Crystal; Space group; Case; Theory; Mean distance to the closest neighbouring atom [Å]; Sc-site bond length averaged over the 4 nearest neighbours [Å]
HgSc2SeTe3; P1; on the lattice of HgAl2SeTe3; HSE06; 2.648; 2.700